DFT results

Compound; Case; Theory; Remark; Pseudocubic short-axis length [Å]; Median of the three pseudocubic lattice parameters [Å]; Largest of the three pseudocubic cell lengths [Å]
t-phase HfO2 (space group P42/nmc) with 12.5 cation% Y and 6.25 cation% W; stress-free, one quasi-random Hf26Y4W2O64 cell; LDA; "not checked against measurements; the tetragonal cell is distorted, and is tetragonal only on average"; 5.037; 5.066; 5.130
La,Nb-codoped polar orthorhombic ZrO2 (Pca2₁) with 6.25% La and 6.25% Nb on the cation sites; clamped to the polar phase's (001) plane at +2% biaxial strain, in its own lowest orientation, one quasi-random Zr28La2Nb2O64 cell; r2SCAN; not checked against measurements; 5.056; 5.211; 5.418
Er-substituted Pbca ZrO2 (antipolar orthorhombic), Er/(all cations) = 6.25%, compensating O vacancy site fraction = 1.56%; clamped to the polar phase's (001) plane at +2% biaxial strain, in its own lowest orientation, one quasi-random Zr30Er2O63 cell; r2SCAN; not checked against measurements; 4.985; 5.188; 5.400
non-polar orthorhombic (Pbcn) HfO2 with La on 6.25% of the cation sites and compensating vacancies on 1.56% of the O sites; clamped to the polar phase's (111) plane at +2% biaxial strain, in its own lowest orientation, one quasi-random Hf30La2O63 cell; PBEsol; not checked against measurements; 5.048; 5.216; 5.514